At the PET-OMat-S (machine-learned potential) level, Bi2Zn2RbCs (space group P-3m1) shows an elastic constant C44 of 7.33 GPa, a Poisson's ratio (Hill average) of 0.228, a longitudinal speed of sound in a polycrystal of 2.531 km/s, a transverse speed of sound in a polycrystal of 1.502 km/s and an elastic Debye temperature of 145.1 K. According to PET-MAD-S 1.6 (machine-learned potential), Al2Cu2ZrY (space group P-6m2) has an elastic constant C44 of 55.79 GPa, a Poisson's ratio (Hill average) of 0.244, a longitudinal speed of sound in a polycrystal of 5.387 km/s, a transverse speed of sound in a polycrystal of 3.134 km/s and an elastic Debye temperature of 391.9 K. At the MACE-MPA-0 (machine-learned potential) level, Al2CS (space group P-4m2) shows an elastic constant C44 of 64.02 GPa, a Poisson's ratio (Hill average) of 0.283, a longitudinal speed of sound in a polycrystal of 8.533 km/s, a transverse speed of sound in a polycrystal of 4.695 km/s and an elastic Debye temperature of 627.6 K. According to DFT (PBEsol), Rh3InSr2O8 (space group R3m) has an elastic constant C44 of 4.93 GPa and a Poisson's ratio (Hill average) of 0.413. According to HSE06 hybrid DFT, LaSb2O4I (space group P4/mmm) has an elastic constant C44 of -60.13 GPa. According to PET-MAD-S 1.6 (machine-learned potential), Hf2TaCN (space group R3m) has an elastic constant C44 of 108.4 GPa, a Poisson's ratio (Hill average) of 0.255, a longitudinal speed of sound in a polycrystal of 5.040 km/s, a transverse speed of sound in a polycrystal of 2.891 km/s and an elastic Debye temperature of 400.8 K. At the Stillinger-Weber (force field) level, ZnCd2Se2Te (space group I-4m2) shows an elastic constant C44 of 27.52 GPa, a Poisson's ratio (Hill average) of 0.300, a longitudinal speed of sound in a polycrystal of 3.820 km/s, a transverse speed of sound in a polycrystal of 2.042 km/s and an elastic Debye temperature of 224.1 K. At the PET-OMAD-S (machine-learned potential) level, Ga5P4Sb (space group I-4m2) shows an elastic constant C44 of 50.44 GPa, a Poisson's ratio (Hill average) of 0.270, a Vickers hardness (empirical estimate) of 5.839 GPa, a longitudinal speed of sound in a polycrystal of 5.181 km/s, a transverse speed of sound in a polycrystal of 2.908 km/s and an elastic Debye temperature of 346.1 K. At the MACE-MPA-0 (machine-learned potential) level, Pt2Ni3Co (space group P3m1) shows an elastic constant C44 of 54.17 GPa, a Poisson's ratio (Hill average) of 0.344, a longitudinal speed of sound in a polycrystal of 4.887 km/s, a transverse speed of sound in a polycrystal of 2.385 km/s and an elastic Debye temperature of 339.8 K. According to SevenNet-0 (machine-learned potential), GaCuHf4C2 (space group P-6m2) has an elastic constant C44 of 53.56 GPa and a Poisson's ratio (Hill average) of 0.314. According to PET-OMAD-S (machine-learned potential), Ga3ZnY2 (space group P3m1) has an elastic constant C44 of 66.49 GPa, a Poisson's ratio (Hill average) of 0.232, a longitudinal speed of sound in a polycrystal of 4.630 km/s, a transverse speed of sound in a polycrystal of 2.735 km/s and an elastic Debye temperature of 335.3 K. At the SevenNet-l3i5 (machine-learned potential) level, Nb2CSb MAX phase (space group P63/mmc) shows an elastic constant C44 of 45.87 GPa, a Poisson's ratio (Hill average) of 0.376, a longitudinal speed of sound in a polycrystal of 5.131 km/s, a transverse speed of sound in a polycrystal of 2.288 km/s and an elastic Debye temperature of 302.5 K. At the PET-MAD-S 1.6 (machine-learned potential) level, Sc2GaC (space group R3m) shows an elastic constant C44 of 33.41 GPa, a Poisson's ratio (Hill average) of 0.282, a longitudinal speed of sound in a polycrystal of 5.673 km/s, a transverse speed of sound in a polycrystal of 3.127 km/s and an elastic Debye temperature of 402.6 K. According to PET-MAD-S 1.6 (machine-learned potential), GaIn2LuN4 (space group P3m1) has an elastic constant C44 of 41.82 GPa, a Poisson's ratio (Hill average) of 0.335, a longitudinal speed of sound in a polycrystal of 5.303 km/s, a transverse speed of sound in a polycrystal of 2.642 km/s and an elastic Debye temperature of 359.7 K. At the r2SCAN meta-GGA level, AlFeH6 (space group R-3) shows an elastic constant C44 of 39.41 GPa, a largest spin moment on one atom of 0.906 μB, a Poisson's ratio (Hill average) of 0.131, a longitudinal speed of sound in a polycrystal of 6.219 km/s, a transverse speed of sound in a polycrystal of 4.053 km/s and an elastic Debye temperature of 683.7 K. According to DFT (PBEsol), In4As2PSb (space group I-4) has an elastic constant C44 of 33.82 GPa, a Poisson's ratio (Hill average) of 0.296, a Vickers hardness (empirical estimate) of 3.870 GPa, a longitudinal speed of sound in a polycrystal of 4.021 km/s, a transverse speed of sound in a polycrystal of 2.166 km/s and an elastic Debye temperature of 234.5 K.